According to DFT (r2SCAN), orthorhombic Ta2Mo2CoIrRh2 (space group Pmmm, #47) (1/1 superlattice) has a crystallographic density Dx of 14.30 g cm⁻³, an average distance from each atom to its closest neighbor of 2.717 angstrom, a unit cell dimension a of 3.883 angstrom, a b-axis lattice constant of 3.936 angstrom, a c lattice constant of 7.681 angstrom and a mean interatomic distance between iridium and its 12 nearest neighbouring atoms of 2.767 angstrom. At the r2SCAN+rVV10 level, rhombohedral Al2B2N3Sb (space group R3m, #160) shows a crystallographic density Dx of 4.380 g cm⁻³, an average distance from each atom to its closest neighbor of 1.786 angstrom, a unit cell dimension a of 2.842 angstrom, a c lattice constant of 38.91 angstrom and an average Al nearest-neighbor distance of 1.861 angstrom. At the DFT (r2SCAN) level, monoclinic LuScMn2Ru2Si2Ge2 (space group P2, #3) (2/2 superlattice) shows a crystallographic density Dx of 7.558 g cm⁻³, an average distance from each atom to its closest neighbor of 2.520 angstrom, a unit cell dimension a of 5.556 angstrom, a b-axis lattice constant of 11.14 angstrom, a c lattice constant of 5.900 angstrom and a conventional unit cell angle β of 118.1 °. According to DFT (r2SCAN), orthorhombic ZrTiTa2Co2 (space group Cmmm, #65) (1/1 superlattice) has a crystallographic density Dx of 10.89 g cm⁻³, an average distance from each atom to its closest neighbor of 2.570 angstrom, a unit cell dimension a of 5.100 angstrom, a b-axis lattice constant of 8.606 angstrom, a c lattice constant of 8.598 angstrom and a mean interatomic distance between zirconium and its 15 nearest neighbouring atoms of 3.036 angstrom. At the hybrid DFT (HSE06) level, Ba2Mg2BiSbH2 (space group P4mm) (1 + 1 superlattice) shows a crystallographic density Dx of 5.226 g cm⁻³, an average distance from each atom to its closest neighbor of 2.795 angstrom, a unit cell dimension a of 4.675 angstrom, a c lattice constant of 9.537 angstrom, a mean interatomic distance between bismuth and its 4 nearest neighbouring atoms of 2.946 angstrom and a mean interatomic distance between antimony and its 4 nearest neighbouring atoms of 2.902 angstrom. According to DFT (r2SCAN), tetragonal Si2SnGe (space group P-4m2, #115) (2/2 superlattice) has a crystallographic density Dx of 4.254 g cm⁻³, an average distance from each atom to its closest neighbor of 2.488 angstrom, a unit cell dimension a of 4.086 angstrom, a c lattice constant of 11.58 angstrom, a mean interatomic distance between germanium and its 4 nearest neighbouring atoms of 2.444 angstrom and a mean interatomic distance between tin and its 4 nearest neighbouring atoms of 2.566 angstrom. According to DFT-PBEsol, Fe4MnCoPt2 (space group P-6m2) (1 + 1 superlattice) (remark: doubtful) has a crystallographic density Dx of 12.41 g cm⁻³, an average distance from each atom to its closest neighbor of 2.491 angstrom, a unit cell dimension a of 2.612 angstrom, a c lattice constant of 16.47 angstrom, a mean interatomic distance between cobalt and its 12 nearest neighbouring atoms of 2.536 angstrom and a mean interatomic distance between manganese and its 12 nearest neighbouring atoms of 2.527 angstrom. At the DFT (r2SCAN) level, tetragonal CaCdO2 (space group P4/nmm, #129) (2/2 superlattice) shows a crystallographic density Dx of 5.728 g cm⁻³, an average distance from each atom to its closest neighbor of 2.333 angstrom, a unit cell dimension a of 3.369 angstrom, a c lattice constant of 9.422 angstrom, a mean interatomic distance between cadmium and its 6 nearest neighbouring atoms of 2.369 angstrom and a mean interatomic distance between calcium and its 6 nearest neighbouring atoms of 2.378 angstrom. According to DFT-PBEsol, hexagonal ZrMnGeC (space group P-6m2, #187) has a crystallographic density Dx of 7.250 g cm⁻³, an average distance from each atom to its closest neighbor of 2.237 angstrom, a unit cell dimension a of 3.148 angstrom, a c lattice constant of 12.32 angstrom and a mean interatomic distance between germanium and its 6 nearest neighbouring atoms of 2.705 angstrom. At the DFT (r2SCAN) level, PdCuTe2Se2 (space group P2/m) (3 + 3 superlattice) shows a crystallographic density Dx of 7.345 g cm⁻³, an average distance from each atom to its closest neighbor of 2.555 angstrom, a unit cell dimension a of 5.022 angstrom, a b-axis lattice constant of 11.60 angstrom, a c lattice constant of 6.801 angstrom and a conventional unit cell angle β of 93.18 °. At the DFT (r2SCAN) level, orthorhombic Hf4Co2NiPd (space group Pmm2, #25) (2/2 superlattice) shows a crystallographic density Dx of 12.68 g cm⁻³, an average distance from each atom to its closest neighbor of 2.617 angstrom, a unit cell dimension a of 3.226 angstrom, a b-axis lattice constant of 4.148 angstrom, a c lattice constant of 19.51 angstrom and a mean interatomic distance between nickel and its 9 nearest neighbouring atoms of 2.655 angstrom. At the DFT-PBEsol level, monoclinic BaSrCaMg (space group Pm, #6) (2/2 superlattice) shows a crystallographic density Dx of 2.813 g cm⁻³, an average distance from each atom to its closest neighbor of 3.624 angstrom, a unit cell dimension a of 8.358 angstrom, a b-axis lattice constant of 4.175 angstrom, a c lattice constant of 9.789 angstrom and a conventional unit cell angle β of 90.12 °. At the DFT (r2SCAN) level, Cr4CoRh (space group F-43m) (1 + 1 superlattice) shows a crystallographic density Dx of 8.756 g cm⁻³, an average distance from each atom to its closest neighbor of 2.418 angstrom, a unit cell dimension a of 6.546 angstrom, a mean interatomic distance between rhodium and its 16 nearest neighbouring atoms of 2.748 angstrom and a mean interatomic distance between cobalt and its 16 nearest neighbouring atoms of 2.741 angstrom. At the DFT (r2SCAN) level, beta-divanadium nitride shows a crystallographic density Dx of 6.210 g cm⁻³, an average distance from each atom to its closest neighbor of 1.983 angstrom, a unit cell dimension a of 4.874 angstrom, a c lattice constant of 4.520 angstrom and a mean interatomic distance between vanadium and its 3 nearest neighbouring atoms of 1.983 angstrom. Experiment gives it a density of 5.99 g/cm³ (specific gravity) and a = 4.91, c = 4.541 Å (β, hexagonal ε-Fe2N type, at nitrogen-rich phase boundary). At the DFT (r2SCAN) level, triclinic Al3Ga3N3P2As (space group P1, #1) (2/2 superlattice) shows a crystallographic density Dx of 4.234 g cm⁻³, an average distance from each atom to its closest neighbor of 2.043 angstrom, a unit cell dimension a of 6.125 angstrom, a b-axis lattice constant of 7.032 angstrom, a c lattice constant of 8.543 angstrom and an average Al nearest-neighbor distance of 1.928 angstrom. At the hybrid DFT (HSE06) level, hexagonal strontium monoxide (space group P63/mmc, #194) shows a crystallographic density Dx of 5.104 g cm⁻³, an average distance from each atom to its closest neighbor of 2.567 angstrom, a unit cell dimension a of 3.545 angstrom, a c lattice constant of 6.196 angstrom and a mean interatomic distance between strontium and its 6 nearest neighbouring atoms of 2.567 angstrom. Experimentally, SrO (cubic, Fm-3m) has a density of 5.1 g/cm³ (298 K). According to DFT (r2SCAN), ZrTiTe2 (space group P-6m2) (4 + 4 superlattice) has a crystallographic density Dx of 7.173 g cm⁻³, an average distance from each atom to its closest neighbor of 2.857 angstrom, a unit cell dimension a of 3.747 angstrom, a c lattice constant of 30.03 angstrom, a mean interatomic distance between zirconium and its 6 nearest neighbouring atoms of 2.919 angstrom and a mean interatomic distance between titanium and its 6 nearest neighbouring atoms of 2.810 angstrom. According to DFT (r2SCAN), monoclinic ZnRuPt3 (space group P2/c, #13) (2/2 superlattice) has a crystallographic density Dx of 16.93 g cm⁻³, an average distance from each atom to its closest neighbor of 2.630 angstrom, a unit cell dimension a of 11.32 angstrom, a b-axis lattice constant of 5.521 angstrom, a c lattice constant of 4.755 angstrom and a conventional unit cell angle β of 97.07 °. According to hybrid DFT (HSE06), LaYAl2O6 (space group P4/mmm) (2 + 2 superlattice) has a crystallographic density Dx of 6.060 g cm⁻³, an average distance from each atom to its closest neighbor of 2.008 angstrom, a unit cell dimension a of 3.726 angstrom, a c lattice constant of 14.91 angstrom, a mean interatomic distance between lanthanum and its 12 nearest neighbouring atoms of 2.658 angstrom and a mean interatomic distance between yttrium and its 12 nearest neighbouring atoms of 2.613 angstrom. According to hybrid DFT (HSE06), ZnInAsSe (space group R3m) has a crystallographic density Dx of 5.333 g cm⁻³, an average distance from each atom to its closest neighbor of 2.508 angstrom, a unit cell dimension a of 4.201 angstrom, a c lattice constant of 20.41 angstrom and a mean interatomic distance between selenium and its 4 nearest neighbouring atoms of 2.583 angstrom. According to DFT-PBEsol, tetragonal Zr4Co3Ga (space group P4/mmm, #123) has a crystallographic density Dx of 7.844 g cm⁻³, an average distance from each atom to its closest neighbor of 2.728 angstrom, a unit cell dimension a of 3.094 angstrom, a c lattice constant of 13.52 angstrom and a mean interatomic distance between zirconium and its 13 nearest neighbouring atoms of 2.902 angstrom. At the DFT (r2SCAN) level, orthorhombic AgAu (space group Pbcm, #57) (2/2 superlattice) shows a crystallographic density Dx of 14.50 g cm⁻³, an average distance from each atom to its closest neighbor of 2.884 angstrom, a unit cell dimension a of 5.839 angstrom, a b-axis lattice constant of 5.022 angstrom, a c lattice constant of 4.763 angstrom and a mean interatomic distance between silver and its 12 nearest neighbouring atoms of 2.911 angstrom. At the HSE06+D3 level, rhombohedral ZrSeHBr (space group R3m, #160) shows a crystallographic density Dx of 5.451 g cm⁻³, an average distance from each atom to its closest neighbor of 2.393 angstrom, a unit cell dimension a of 3.575 angstrom, a c lattice constant of 20.73 angstrom and a mean interatomic distance between zirconium and its 3 nearest neighbouring atoms of 2.066 angstrom. At the DFT (r2SCAN) level, orthorhombic HfV2MoN2 (space group Imm2, #44) shows a crystallographic density Dx of 9.396 g cm⁻³, an average distance from each atom to its closest neighbor of 2.069 angstrom, a unit cell dimension a of 4.254 angstrom, a b-axis lattice constant of 4.257 angstrom, a c lattice constant of 7.893 angstrom and a mean interatomic distance between hafnium and its 3 nearest neighbouring atoms of 2.128 angstrom.